DFT results

[r2SCAN+rVV10] K2PaSnS4 (P2/m): cohesive energy = 4.52 eV/atom, density = 4.26 g/cm³
[r2SCAN meta-GGA] Al10Ir2Y (Cmcm, orthorhombic), 193Ir Mössbauer resonance: quadrupole splitting (Ir) = 0.57 mm/s, field gradient Vzz (Ir) = 3.28 ×10²¹ V/m², field gradient's asymmetry (Ir) = 0.87
[r2SCAN meta-GGA] Au4Pt (I4/m, tetragonal), 197Au Mössbauer resonance: quadrupole splitting (Au) = 0.36 mm/s, field gradient Vzz (Au) = 3.02 ×10²¹ V/m², field gradient's asymmetry (Au) = 0.92
[r2SCAN meta-GGA] amorphous B10Co55Fe21Zr14 alloy (remark: a learned potential made the glass; the density missed its lab check): mean coordination by solid-angle shells = 12.210, mean bond length by solid-angle shells = 2.579 Å